{"compound": "amorphous In-Zn-O with In:Zn = 1:3", "system": "O atom (bonded to 3 In and 1 Zn; 3.41 Å from the defect) at an O vacancy holding one H (charge -1; as H on metal; the missing O was bonded to 2 In and 2 Zn; nearest metals Zn at 1.8 Å, In at 2.0 Å, In at 2.3 Å, Zn at 2.4 Å and Zn at 3.3 Å)", "method": "HSE06 on r2SCAN geometries", "remark": "such values missed their lab check; a learned potential made the glass; it may ionize in a larger cell; metals trap two of the electrons, and in HSE06 such forms are almost never as stable as charge +1; the sign means little, as η is near 1", "nuclear quadrupole coupling constant C_Q of ¹⁷O [MHz]": 1.61}